DFT results

ordered Hg0.25Zn0.75Sb2 (P21, no. 4) was studied in r²SCAN, where its mass density equals 5.89 g/cm3, its energy above the lowest-energy combination of other phases equals 25 meV per atom and its E_coh equals 2.15 eV per atom.
OsBeSi (osmium beryllium silicide) (Fdd2, no. 43) was studied in r²SCAN, where its E_form equals -0.52 eV per atom.
Within r2SCAN, with independent particles, SrRhAl3Si3 (strontium rhodium aluminum silicide) (Pmm2, no. 25) is found to have a film extinction coefficient at 365 nm of 2.93 and a film refractive index at 365 nm of 2.86.
The (100) surface of AlP (P42/mnm) was studied in r2SCAN+rVV10, where its valence band maximum below the vacuum level equals 5.98 eV.
Within Boltzmann equation in r2SCAN+U, KMoO2 (potassium molybdenum oxide) (R-3m, no. 166) (temperature: 300) (remark: without scattering by spins) is found to have a κl,avg (300 K, phonon BTE, r2SCAN+U) of 12.92 W/m-K, a smallest eigenvalue of the κ_lat tensor (r2SCAN+U, T = 300 K) of 6.52 W/m-K and a r2SCAN+U anisotropy ratio (max/min) of the lattice thermal conductivity at room temperature of 2.5.
Within r²SCAN, a (100)-oriented surface of PdAsP (Cc, no. 9) (remark: may be polar) is found to have a specific surface energy of 0.97 J/m^2.
Within r2SCAN+rVV10, Ba2SrPbTe4 (barium strontium lead telluride) (Pmma, no. 51) is found to have a modulus of rigidity (G) of 20 GPa and an elastic modulus of 51 GPa.
KZr5N6 (potassium zirconium nitride) (P-3m1, no. 164) was studied in r²SCAN, where its mass density equals 6.11 g/cm3, its energy above the lowest-energy combination of other phases equals 14 meV per atom, its E_coh equals 6.57 eV per atom and its electronic density of states at the Fermi level N(EF) equals 0.24 per eV per atom.
Within r²SCAN, MgSnSb2 (magnesium tin antimonide) (I-42d, no. 122) is found to have a net magnetic moment μ of 0.00 μB/atom.
Sc2SeS2 (R-3m, no. 166) was studied in HSE06+D3, where its computed bandgap equals 2.53 eV.
Within r²SCAN, Nb2B2C (P-6m2) is found to have a modulus of rigidity (G) of 193 GPa and an elastic modulus of 477 GPa.
BeGa2S4 (I-4) was studied in G0W0 with spin-orbit coupling, where its computed bandgap equals 4.40 eV.